* tetragonal OTeZr (space group P4/nmm): diffusion Monte Carlo on cohesion (with LDA's fixed nodes) cohesive energy by diffusion Monte Carlo 6.15 eV per atom
* half-Heusler BiLiMg (space group F-43m): diffusion Monte Carlo on cohesion (with LDA's fixed nodes) cohesive energy by diffusion Monte Carlo 2.42 eV per atom
* TeO3 (space group R-3c): diffusion Monte Carlo on cohesion (with LDA's fixed nodes) cohesive energy by diffusion Monte Carlo 3.24 eV per atom
* monoclinic B2C6Mg (space group P21/c): diffusion Monte Carlo on cohesion (with LDA's fixed nodes) cohesive energy by diffusion Monte Carlo 6.65 eV per atom
* Si2CNF (space group P3m1): diffusion Monte Carlo on cohesion (with LDA's fixed nodes) cohesive energy by diffusion Monte Carlo 5.85 eV per atom
* ilmenite-type AsLiO3: diffusion Monte Carlo on cohesion (with LDA's fixed nodes) cohesive energy by diffusion Monte Carlo 4.40 eV per atom
* rhombohedral F6LiSb (space group R-3): diffusion Monte Carlo on cohesion (with LDA's fixed nodes) cohesive energy by diffusion Monte Carlo 4.03 eV per atom
* trigonal As2Be2Mg (space group P-3m1): diffusion Monte Carlo on cohesion (with LDA's fixed nodes) cohesive energy by diffusion Monte Carlo 3.24 eV per atom
* SiBr4 (space group Pbcn): diffusion Monte Carlo on cohesion (with LDA's fixed nodes) cohesive energy by diffusion Monte Carlo 3.01 eV per atom
* monoclinic C2Sr: diffusion Monte Carlo on cohesion (with LDA's fixed nodes) cohesive energy by diffusion Monte Carlo 5.82 eV per atom
* CuSbTeSe (space group P3m1): diffusion Monte Carlo on cohesion (with LDA's fixed nodes) cohesive energy by diffusion Monte Carlo 2.86 eV per atom
* monoclinic B24C3O2 (space group Cm): diffusion Monte Carlo on cohesion (with LDA's fixed nodes) cohesive energy by diffusion Monte Carlo 6.37 eV per atom